aqueous species VO(O2)(H2O)4⁺, pentagonal bipyramidal, singlet, ligand bound by 2 O; ligand, in any protonation state: peroxide by B3LYP-D4/C-PCM with 12 explicit outer waters => mean length of the bonds between V and ligand O 1.859 angstrom, average V=O bond length 1.594 angstrom, average vanadium–water bond length 2.121 angstrom, number of hydrogen bonds accepted from the solute by outer-shell water molecules 8, number of hydrogen bonds accepted from outer-sphere water molecules 4